We ran r²SCAN+rVV10 on a surface Mo atom (bonded to 2 O and 10 Mo, and to C of the adsorbate; 1.2 Å below the adsorbate-free surface's top heavy atom) beside intact adsorbed CO on Mo(110), with half a layer of O in threefold hollows (2×1) (coverage 0.89 per nm²) and found that its d(Mo–O) is 2.05 Å, its shortest Mo–Mo bond is 2.64 Å, its maximum bond distance r_max(Mo–Mo) is 3.23 Å and its d(Mo–C_ads) is 2.54 Å.